Task: estimate the SevenNet-l3i5 (machine-learned potential) result for PtPdGe2 (space group Pmn21).
Answer: B_0 121 GPa

Task: estimate the AM05 result for SnGeSeTe (space group R3m) (remark: doubtful: the gap is so narrow that the bands may be inverted).
Answer: m_e* 0.13 mₑ

Q: What does DFT (PBEsol) give for Sn2CuCo(10-10) (space group P-3m1) (10.3 Å slab)?
A: The vacuum work function is 4.31 eV.

Task: estimate the DFT (PBEsol) result for Sn2MgO5 (space group Cmcm).
Answer: calculated E_g 2.09 eV

Q: What does DFT (PBEsol) give for an atomically thin sheet of Sn3S2Te4?
A: The enthalpy of formation is -0.12 eV/atom.

Q: What does DFT (PBE) give for Ba2ZrTiO6 (space group Fm-3m)?
A: The volume is 14.1 Å^3/atom.

Q: What does DFT (PBE) give for AlZnMn2(110) (space group P4/mmm) (7.7 Å slab)?
A: The E_surf is 1.73 J/m².

Q: What does DFT (PBE) give for ZnK2Te2 (space group Ibam)?
A: The enthalpy of formation is -0.88 eV/atom.

Q: What does SevenNet-0 (machine-learned potential) give for the (110) surface of Pd (space group Fm-3m) (5.5 Å film)?
A: The E_surf is 1.46 J/m².
In the lab, Pd (fcc, Fm-3m) shows a mean surface energy of 2.1 J/m².

Q: What does DFT-LDA give for a (11-20) thin film of AuPd (roughly 8 Å in thickness, a {110} face of the cubic parent, outermost palladium substituted with platinum)?
A: The vacuum work function is 5.67 eV.

Q: What does HSE06@PBE give for the (110) surface of orthorhombic tridymite (SiO2) (space group C2221) (13.1 Å film)?
A: The electron affinity (EA) is 4.19 eV.
In experiments on SiO2 (amorphous), the electron affinity is 0.9 eV (300 K, approximate).

Q: What does DFT-LDA give for ε-FeSi(001) (6.6 Å slab) (remark: doubtful: it includes the strain energy of another functional's geometry)?
A: The E_surf is 2.89 J/m².